DFT results

- monoclinic ZrO2 (space group P21/c), Cl on O's site next to Sr on Zr's site, charge -2, spin 1/2, on the O site with 3 Zr at a mean 2.09 Å, about C1 symmetry, nucleus: Zr with 7 O at 2.06 to 2.30 Å, 3.09 Å from the atom with the most spin: hybrid DFT (HSE06) (remark: not checked against measurements) quadrupole coupling eQVzz/h of ⁹¹Zr 14.7 MHz, field-gradient asymmetry η 0.69